- CoMn3Sb5 (C2/m): r2SCAN+rVV10 (remark: the magnetic order is undecided) net magnetic moment 1.18 μB per atom
- Be13Mg3N11 (P63/mmc): GGA-PBEsol bulk modulus 200 GPa
- Ga4O5 (R-3m): r²SCAN density 5.68 g/cm³, energy above competing phases 181 meV/atom, cohesive energy 4.61 eV/atom
- phosphorus(III) fluoride (P63): r2SCAN+rVV10 density 1.95 g/cm³, energy above competing phases 66 meV/atom, cohesive energy 4.03 eV/atom